Simulation summary

| Compound | Symmetry | System | Method | Calculated band gap [eV] |
|---|---|---|---|---|
| orthorhombic Be3O4Si | C222 | - | hybrid DFT (HSE06) | 2.75 |
| monoclinic AsP3Sc5 | Cm | - | hybrid DFT (HSE06) | 0.00 |
| monoclinic CoGe2Mn | P2_1 | - | DFT (r2SCAN) | 0.00 |
| Sr3As4O12I2 | R-3 | - | r²SCAN+rVV10 | 3.03 |
| CuRuO3 | P-1 | - | DFT (r2SCAN) | 0.00 |
| triclinic OP | P-1 | - | hybrid DFT (HSE06) | 1.40 |
| orthorhombic CIn | Immm | - | r²SCAN+rVV10 | 0.00 |
| monoclinic BiO6RhRu | P2_1/c | no spin | r²SCAN+rVV10 | 0.00 |
| trigonal BiIrSe5Y | P-3m1 | - | r²SCAN+rVV10 | 0.00 |
| rhombohedral LaO6Ra2Ta | R-3 | - | DFT (r2SCAN) | 4.08 |
| hexagonal Al3BC3 | P6_3/mmc | - | DFT (r2SCAN) | 2.14 |
| orthorhombic B3Ba2ClO9Sr3 | Pnma | - | DD-RSH-CAM with spin-orbit coupling | 7.52 |